First-principles data

* gaseous Mo(NHSiH2NHSiH2N(CH3)2)(N(CH3)2)3: r2SCAN-D4//ωB97X-D3(BJ) ΔE(singlet → triplet) 23.0 kJ mol⁻¹
* gaseous NiHCl2I: PW6B95-D3(BJ)//ωB97X-D3(BJ) (remark: spin-contaminated; a species has a lower, rearranged form) ΔE(singlet → triplet) 0.9 kJ mol⁻¹
* gaseous Ir(CH3CH(CH3)O)Cl2: PBE0-D3(BJ)//ωB97X-D3(BJ) (remark: strong spin-orbit coupling is left out) ΔE(singlet → triplet) 11.1 kJ mol⁻¹